Cs₂MoOBr₅ (I4mm)
functional: LDA
net magnetic moment μ: 0.11 Bohr magnetons per atom

YMnPt₆ (P4/mmm), palladium on the platinum site (Pd_Pt) (next to 8 Pt and 4 Y), 1 out of 24
functional: r²SCAN
lattice parameter along the a axis: 4.005 Å
c-axis length: 8.032 Å
average bond length at the dopant site (12 nearest neighbors): 2.886 Å
volume change per atom: -0.046 %

W₂SnS₄Se₂, freestanding sheet
functional: PBEsol
calculated bandgap: 0.32 eV

GeBiTe3 (P-31m)
functional: r2SCAN+D3(BJ)-ATM
calculated largest eigenvalue gap in the neighborhood of the Fermi level: 0.744 eV
calculated energy separation between the highest filled and lowest empty states: 0.744 eV

B19′ TiPd (010) surface, film thickness 6.8 Å
functional: PET-OMat-S (machine-learned potential)
remark: doubtful
surface energy γ: 1.61 J/m²

TaNb₂Mo₉ (Immm)
functional: r²SCAN
transverse elastic wave velocity in the polycrystal: 3.220 km s⁻¹
ΘD (elastic): 424.4 K

MnPd₁₄Ag (P4/mmm), neutral vacancy on the palladium sublattice (V_Pd) (site 1 of 5), 32-site supercell, all Δμ = 0 relative to the elemental phases
functional: PET-OMat-S (machine-learned potential)
formation energy: 1.17 eV

Fe₃As (111) surface (Pm3̄m), film thickness 6.2 Å
functional: LDA
net magnetic moment μ: 1.45 Bohr magnetons per atom

Y2HfP3 (P-3m1), Er substituting for Y, 1 in 8
functional: HSE06
density of states within about 0.4 eV of the Fermi energy: 0.271 states/eV per atom
spin polarization around the Fermi energy: -31.96 %
total spin moment per cell: 2.527 Bohr magnetons
largest on-site spin moment: 2.519 Bohr magnetons

Sr₂CoCuP₂ (112̄0) surface (P6̄m2), film thickness 7.8 Å
functional: r²SCAN
E_vac − E_CBM: 2.77 eV

Nb3WC4 (R-3m), (11-20) surface, 7.8 Å film
functional: WC
density of states within about 0.2 eV of the Fermi energy: 0.503 states/eV per atom

W2Si (Fddd), Ga substituting for Si, 1 in 12
functional: HSE06
density of states within about 0.4 eV of the Fermi energy: 0.371 states/eV per atom

Cu2MoO5 (C2/m)
functional: r²SCAN
remark: doubtful
net magnetic moment μ: 0.25 Bohr magnetons per atom

AgAlSe₂ (P4̄m2)
functional: PET-OMat-S+D3(BJ) (machine-learned potential)
elastic stiffness constant C44: 19.27 GPa
polycrystalline Poisson's ratio ν (Hill average): 0.375
longitudinal sound velocity vl (polycrystalline): 4.023 km s⁻¹
transverse elastic wave velocity in the polycrystal: 1.799 km s⁻¹
ΘD (elastic): 208.9 K

Sr₄Pd₅Zn₃ (P6̄m2), neutral argon interstitial defect (Arᵢ), supercell of 36 atoms
functional: r²SCAN
maximum displacement of a host atom from its unrelaxed position: 1.067 Å

Co₃Tl₂O₈ (C2/m)
functional: PET-OMat-S (machine-learned potential)
polycrystalline shear modulus in the Voigt-Reuss-Hill approximation: 56.15 GPa
VRH-averaged elastic modulus E: 148.5 GPa
Γ-point frequency of the computational cell's topmost phonon branch: 594.8 1/cm
polycrystalline Poisson's ratio ν (Hill average): 0.323
longitudinal sound velocity vl (polycrystalline): 5.182 km s⁻¹
transverse elastic wave velocity in the polycrystal: 2.651 km s⁻¹